First-principles data

Calculations on Pb2TeBr2 [P-3m1] with r²SCAN+rVV10 yield a distance to the next valence band of 0.39 eV.
Calculations on Li2CeUS4 [P2/m] with r²SCAN yield a sizes of spin moments (with spin-orbit coupling, Ce) of 1.04 μB, a sizes of spin moments (with spin-orbit coupling, U) of 2.35 μB and a net spin moment (with spin-orbit coupling) of 3.88 μB per formula unit.
Calculations on 121Sb Mössbauer spectroscopy of NH4Sb(PO4)F·H2O [P-1] with r²SCAN+rVV10 yield an isomer shift against InSb (Sb) of -5.04 mm/s, a quadrupole coupling (Sb) of 12.71 mm/s, a field gradient Vzz (Sb) of -29.0 ×10²¹ V/m² and a field gradient's asymmetry (Sb) of 0.00.
With r²SCAN, we obtain for Cs4PuF7 [C2/m] a distance to the next valence band of its spin of 0.18 eV.